{"formula": "TiV3In2C2", "sg": "P3m1", "case": "Ta substituting for Ti, 1 in 4", "xc": "DFT-PBEsol", "substitution energy [eV]": 0.57}
{"formula": "Au5MgSr", "sg": "I-4m2", "case": "Pb_{Mg}, 1/4 substitution", "xc": "DFT-PBEsol", "substitution energy [eV]": 1.41}